DFT results

monoclinic HfO2 in #14, substitutional rhodium impurity at the hafnium site, charge +1, spin 1, about C1 symmetry, nucleus: Rh with 6 O at 1.84 to 2.14 Å, part of the defect and with the most spin; DFT-HSE06 (remark: transition-metal guests' couplings missed their lab check; the orbital term is left out, and may be large); principal ¹⁰³Rh hyperfine value (smallest in size) 16.4 MHz; principal ¹⁰³Rh hyperfine value (middle in size) 47.4 MHz; principal ¹⁰³Rh hyperfine value (largest in size) 50.6 MHz; core-polarization part of the isotropic ¹⁰³Rh hyperfine coupling 12.5 MHz